Crystal  Space group  System  Functional  Remark  Result
ZrHf$_{3}$C$_{2}$N$_{2}$  #160  -  DFT (r2SCAN)  -  density of states within about 0.2 eV of the Fermi energy 0.221 states/eV per atom
monoclinic ordered In₀.₈Al₀.₁Ga₀.₁P₀.₄Sb₀.₆  C2, no. 5  -  DFT (r2SCAN)  -  heat of formation -0.25 eV per atom
Mo$_{2}$SSe$_{2}$Te  #160  $\mathrm{Mo_{Te}}^{×}$ center, 24 atoms per supercell, pure elements as reference  hybrid DFT (HSE06)  doubtful: it includes the strain energy of another functional's geometry  formation enthalpy 3.88 eV
AlZn$_{2}$AgAu$_{4}$  #166  $\mathrm{Zn_{Ag}}^{×}$ center, 32 atoms per supercell, pure elements as reference  PET-OMAD-S (machine-learned potential)  -  formation enthalpy -0.27 eV
NiMnYGe$_{2}$  #119  -  DFT (r2SCAN)  -  magnetic moment per atom 0.82 μB per atom
Ir$_{5}$Ge$_{7}$  #107  -  r2SCAN+rVV10  -  density of states within about 0.4 eV of the Fermi energy 0.373 states/eV per atom
YAgS2  P-421m  (001) surface, 4.1 Å film  HISS  doubtful: it includes the strain energy of another functional's geometry  surface energy σ 0.41 J m-2
Cu$_{4}$Y$_{3}$Si$_{2}$  #12  -  DFT (PBEsol)  -  θ$_{D}$ from the mean sound velocity 365.9 K
ZnFe$_{4}$Ta  #216  $\mathrm{N_{i}}^{×}$ center, 24 atoms per supercell, pure elements as reference  hybrid DFT (HSE06)  doubtful: it includes the strain energy of another functional's geometry  formation enthalpy 1.71 eV
Mn$_{2}$La$_{3}$Sb$_{3}$O$_{14}$  #166  $\mathrm{Bi_{Sb}}$ center, 1 of 6 replaced  DFT (PBEsol)  doubtful: this method may have relaxed the cell to another structure than the given one  largest local magnetic moment (spin contribution) 4.043 μB
In10N2AsP5Sb2  Pm  -  DFT (PBEsol)  -  density of states within about 0.4 eV of the Fermi energy 0.096 states/eV per atom; mixing enthalpy with respect to R3m In$_{5}$NAs$_{3}$Sb and R3m In$_{5}$NP$_{3}$Sb 1.756 meV per atom
InCs$_{2}$Cl$_{5}$  #123  $\mathrm{Te_{Cl}}$ center (6-fold site), 1 of 20 replaced  DFT (r2SCAN)  -  net spin magnetic moment per cell 1 μB; largest local magnetic moment (spin contribution) 0.553 μB
ordered Ba$_{0.25}$Ca$_{0.75}$O  #221  -  DFT (PBEsol)  -  cell volume per atom 15.8 Å3/atom
Pd$_{3}$Te$_{3}$Se  #8  -  SG4  -  density of states within about 0.4 eV of the Fermi energy 0.522 states/eV per atom
Ti2W  I4/mmm  -  hybrid DFT (HSE06)  -  density of states within about 0.4 eV of the Fermi energy 1.142 states/eV per atom
Ru2PtAg  R3m  (11-20) surface, 5.4 Å film  DFT (r2SCAN)  -  surface energy σ 2.24 J m-2